an O vacancy with added NH near the interface of amorphous SiO2 on amorphous InGaZnO4 (model 2), 1.7 Å into the amorphous SiO2 from interface 1 by HISS (remark: one site in one model; shallow levels aren't counted; the passivant doesn't stay bonded at the defect; includes a wider rearrangement of the stack) => stable charge state at the VBM of amorphous InGaZnO₄ 3 e, q at E_F = E_CBM of amorphous InGaZnO₄ 0.00 e